Formula; Symmetry; Case; Method; Share of the density of states projected onto magnetic ions at the poorer gap edge in dynamical mean-field theory (0 if there is no gap or a wide band sets it) [%]
defect chalcopyrite manganese selenogallate; -; double counting: following, kelvin: 600; r²SCAN+DMFT at 600 K; 0.00
BaSrHfNbO6; F-43m, No. 216; double counting: following, kelvin: 600; r²SCAN+DMFT at 600 K; 0.00
Cr4ZnGaC2; P-6m2, No. 187; double counting: fixed, kelvin: 600; r²SCAN+DMFT at 600 K with a fixed double counting; 0.00
Mg6HgMnO8; P4/mmm; double counting: following, kelvin: 600; PBEsol+DMFT at 600 K; 1
spinel LiTi2O4; Fd-3m; double counting: following, kelvin: 600; r²SCAN+DMFT at 600 K; 0.00